DFT results

orthorhombic Ba₂Se₃ (Cmc2₁), point defect Cs_{Ba}, 1 in 12 by r²SCAN+D3(BJ) -> substitution energy 2.8 eV
Rb2MgClBr3 (Immm), (100) surface, 12.5 Å film by DFT (PBEsol) -> ionization potential (IP) 5.6 eV
MgCd6ZnSe8 (P-42m), Sb substituting for Se (next to 3 Cd and 1 Mg), 1 in 16 by DFT (r2SCAN) -> lattice constant a 6.027 angstrom, c-axis length 12.35 angstrom, mean dopant-site bond length (CN = 4) 2.770 angstrom, ΔV_atom/V_atom 1.261 %
thortveitite-type Sc₂Si₂O₇, point defect Lu_{Sc}, 1 in 6 by hybrid DFT (HSE06) -> calculated width of the largest electronic gap close to EF 6.459 eV, calculated E_gap (HOMO-LUMO) 6.459 eV
monoclinic Ge₆TeSe₅ (Cm) by rev-vdW-DF2 (remark: doubtful) -> electron effective mass m* 0.27 mₑ
BaMgPdAl (R3m), (11-20) surface, 6.7 Å film by DFT (PBEsol) -> vacuum work function 3.0 eV
monoclinic LaGa₃ (C2/m), point defect Zn_{Ga} (site 3 of 3), 1 in 24 by DFT (r2SCAN) -> substitution energy 0.0 eV
trigonal MgZn₅Se₂Te₄ (P3m1), point defect Se_{Te}⁰ (site 4 of 4), 36-atom cell, from the pure elements by DFT (PBEsol) -> formation energy -0.5 eV
monoclinic WMoS₂Te₂ (Pm), 2D sheet, 1 layer by DFT-LDA (remark: doubtful) -> ionization potential (IP) 6.0 eV
hexagonal WPt₃ (P6₃/mmc), (0001) facet, 9.2 Å film by DFT-LDA -> calculated band gap 0.0 eV
TiCo₂Si, (110)-oriented slab, about 8 Å thick, with Rh for the outermost Co by DFT (PBEsol) -> vacuum work function 4.4 eV
Sc2SnN (P63/mmc), (11-20) surface, 4.9 Å film by hybrid DFT (HSE06) (remark: doubtful: it includes the strain energy of another functional's geometry) -> surface formation energy 1.5 J/m^2
monoclinic FeCu₂Co₂Pt₄ (Cm) by MACE-MPA-0 (machine-learned potential) -> E_f -0.1 eV/atom
monoclinic Mo₃RuCN (C2) by DFT (PBEsol) -> calculated band gap 0.0 eV
ScAl2 (P6/mmm) by DFT-LDA -> density of states within about 0.2 eV of the Fermi energy 0.397 states/eV per atom, Fermi velocity averaged over the Fermi surface 5.329 10⁵ m/s
rhombohedral Sc₄Rh₂AuCu (R3̄m) by DFT (PBEsol) -> calculated band gap 0.0 eV